DFT results

According to LAK on r²SCAN geometries, a Zn atom (bonded to 5 O; 3.71 Å from the defect) at interstitial H (charge -1; as H on metal; nearest metals Zn at 1.6 Å, In at 1.8 Å, Zn at 2.3 Å, Zn at 3.3 Å and In at 3.4 Å) in non-crystalline In-Zn oxide of metal composition In:Zn = 1:2 (remark: such values missed their lab check; a learned potential made the glass; usually not the lowest form at this charge; the sign means little, as η is near 1) has a quadrupole coupling C_Q of ⁶⁷Zn of -25.2 MHz.
At the r2SCAN level, a Ga atom (bonded to 5 O; 2.80 Å from the defect) at an O vacancy holding two H (charge +2; as one H on metal and a hydroxyl; the missing O was bonded to 2 Ga and 1 Zn; nearest metals Ga at 1.8 Å, Ga at 2.1 Å, Zn at 2.5 Å, Ga at 2.9 Å and Ga at 3.1 Å) in non-crystalline Ga-Zn oxide of metal composition Ga:Zn = 5:1 (remark: not checked against measurements; a learned potential made the glass; without the cell's charged background, about 0.2 eV higher per unit of positive charge; with the core hole its sign may differ) shows an initial-state Ga 1s binding-energy shift (relative to its element's mean in the defect-free film) of 0.27 eV and an initial-state Ga 1s binding-energy shift (relative to the same atom without the defect) of 0.14 eV.
At the rev-vdW-DF2 level, the reaction Al(CH3CH(CH2)CH3)2* → Al(CH3CH(CH2)CH3)* + CH3CH(CH2)CH3* on Al/Cu-terminated η2-CuAl(001) (axes b < c < a) (remark: this method puts whole depositions too far uphill) shows a reaction energy (each species adsorbed separately) of -0.25 eV.
At the r2SCAN level, an O atom (bonded to 2 In and 2 Zn; 3.10 Å from the defect) at an O vacancy holding one H (charge +1; as H on metal; the missing O was bonded to 2 In and 1 Zn; nearest metals Zn at 1.9 Å, In at 2.2 Å, In at 2.6 Å, Zn at 2.7 Å and In at 3.3 Å) in amorphous In-Zn oxide (In:Zn = 5:1) (remark: not checked against measurements; a learned potential made the glass; includes a lasting rearrangement of the glass; without the cell's charged background, about 0.2 eV higher per unit of positive charge; with the core hole its sign may differ) shows an initial-state O 1s binding-energy shift (relative to its element's mean in the defect-free film) of -0.12 eV and an initial-state O 1s binding-energy shift (relative to the same atom without the defect) of 0.15 eV.
At the B3LYP-D4/C-PCM level, the first intermediate in the aqueous cleavage of the Si-O bond of Si(OH)3-OSi(CH3)3 (a cluster model of a silylated oxide or low-k film) by HF with H3O⁺ (3 further explicit waters, etchant at 1 mol/L, its parts already together, associative path; at this point: adduct) shows a Si-O distance (bond to the leaving group) of 1.661 Å, a Si-F distance (new bond) of 1.690 Å and an angle between the new bond and the bond to the leaving group of 95 degrees.
At the ωB97M-V/SMD//B3LYP-D4 level, the second intermediate in the aqueous cleavage of the Si-O bond of Si(CF3)(OH)2-OSiH3 (a cluster model of a low-k film or a silane's monolayer) by water (3 further explicit waters, in pure water, associative path; at this point: adduct) shows a Si-O Wiberg bond order (bond to the leaving group) of 0.65, an intrinsic atomic orbital charge on the central Si of 1.75 e and an intrinsic atomic orbital charge on the leaving O of -1.02 e.
According to HSE06 on r²SCAN geometries, an In atom (with a share of the trapped electrons; neighbours O at 2.07, 2.12 and 2.13 Å; nearest metal In at 2.86 Å; 1.89 Å from the defect) at an O vacancy (charge 0; the missing O was bonded to 2 In and 2 Zn; nearest metals In at 1.9 Å, In at 1.9 Å, Zn at 2.2 Å, Zn at 2.3 Å and Ga at 3.4 Å) in InGaZnO<sub>4</sub> quenched into the amorphous state at 3 K ps⁻¹ (remark: such values missed their lab check, which had only other elements; a learned potential made the glass) has a quadrupole coupling C_Q of ¹¹⁵In of 247 MHz and a field-gradient asymmetry η of 0.86.
According to PBE0-D3(BJ)/SMD//B3LYP-D4, the aqueous cleavage of the Si-Si bond of SiH(SiH3)(OH)-SiH3 (a cluster model of silicon) by HF2⁻ with NH4⁺ (3 further explicit waters, etchant at 1 mol/L, its parts already together, an alternative to the lowest path found, associative path) (remark: this method missed its lab check) has a Gibbs energy barrier at 25 °C (largest rise from the reactants or any minimum reached first) of 82.8 kJ/mol.